Calculations on Au3Ti8N6 (P63/mmc) with r2SCAN yield a density of 8.78 g/cm3, a cohesion energy of 6.00 eV atom⁻¹ and a density of states at the Fermi energy of 0.446 per eV per atom.